Calculated properties

[mBJ] Mg2ZnCdTe4 in P-4m2, 3 + 3 superlattice: harmonic average of the effective mass of holes over crystal directions = 0.552 mₑ
[r²SCAN+D4] Mg4SSeTe2 in P4mm (remark: doubtful): harmonic average of the effective mass of holes over crystal directions = 0.619 mₑ
[PBE+D3] orthorhombic AlInP2 in Pmc21, orthorhombic: harmonic average of the effective mass of holes over crystal directions = 0.313 mₑ
[DFT-PBEsol] tetragonal BaO6SnSrZr in P4/mmm, tetragonal, SL with (m, n) = (2, 2): harmonic average of the effective mass of holes over crystal directions = 1.348 mₑ
[DFT-PBEsol] tetragonal perovskite O3PbTi (remark: doubtful: it relaxed to a cell whose proportions differ from the given one's by over 8%): harmonic average of the effective mass of holes over crystal directions = 0.466 mₑ
[DFT-r2SCAN] Mg2CdZnSe2S2 in C2/m, 2 + 2 superlattice: harmonic average of the effective mass of holes over crystal directions = 0.489 mₑ
[DFT-PBEsol] CuAu-ordered AlAs2Ga: harmonic average of the effective mass of holes over crystal directions = 0.156 mₑ
[PW91] Ga3AlP2SbAs in Pm, 2 + 2 superlattice: harmonic average of the effective mass of holes over crystal directions = 0.175 mₑ
[DFT (LDA)] monoclinic Cl4Ti in P2/c, monoclinic (remark: doubtful): harmonic average of the effective mass of holes over crystal directions = 0.983 mₑ
[DFT-PBEsol] defect chalcopyrite Ga2HgS4: harmonic average of the effective mass of holes over crystal directions = 0.375 mₑ
[DFT-PBEsol] orthorhombic Cd2SSeTeZn in Pmm2, orthorhombic, SL with (m, n) = (1, 1): harmonic average of the effective mass of holes over crystal directions = 0.138 mₑ
[DFT-PBE] orthorhombic AlGaN2 in Pmm2, orthorhombic, SL with (m, n) = (3, 3): harmonic average of the effective mass of holes over crystal directions = 0.752 mₑ
[DFT-PBEsol] Ge2SnSiO8 in P1, 2 + 2 superlattice: harmonic average of the effective mass of holes over crystal directions = 3.718 mₑ
[MS2] trigonal HgMg2PbSe4 in P3m1, trigonal, SL with (m, n) = (3, 3) (remark: doubtful: the gap is so narrow that the bands may be inverted): harmonic average of the effective mass of holes over crystal directions = 0.301 mₑ
[DFT-PBE] Mg2RbAgF6 in P4/mmm, 2 + 2 superlattice (remark: doubtful): harmonic average of the effective mass of holes over crystal directions = 3.323 mₑ
[DFT-PBEsol] trigonal AlGaP2 in P3m1, trigonal: harmonic average of the effective mass of holes over crystal directions = 0.321 mₑ
[DFT-PBE] cubic Cl6Cs2InTl in Fm-3m, cubic, SL with (m, n) = (1, 1): harmonic average of the effective mass of holes over crystal directions = 0.730 mₑ
[DFT-PBE] tetragonal FO2Ta in P4/mmm, tetragonal (remark: doubtful): harmonic average of the effective mass of holes over crystal directions = 1.691 mₑ
[DFT-PBEsol] monoclinic BaO6SrTiZr in Pm, monoclinic, SL with (m, n) = (1, 1) (remark: doubtful): harmonic average of the effective mass of holes over crystal directions = 1.343 mₑ
[mBJ] cubic PtSiTi in F-43m, cubic: harmonic average of the effective mass of holes over crystal directions = 0.748 mₑ
[DFT-PBEsol] monoclinic AlGaO3 in Cm, monoclinic: harmonic average of the effective mass of holes over crystal directions = 3.780 mₑ
[DFT-r2SCAN] monoclinic GaInSSe in Pm, monoclinic, SL with (m, n) = (3, 3): harmonic average of the effective mass of holes over crystal directions = 0.450 mₑ
[DFT (LDA)] rhombohedral Cu2NbO6Ta in R-3, rhombohedral, SL with (m, n) = (1, 1) (remark: doubtful): harmonic average of the effective mass of holes over crystal directions = 2.496 mₑ
[DFT-PBEsol] monoclinic As2Ga4PSb in Pc, monoclinic, SL with (m, n) = (2, 2) (remark: doubtful: the gap is so narrow that the bands may be inverted): harmonic average of the effective mass of holes over crystal directions = 0.066 mₑ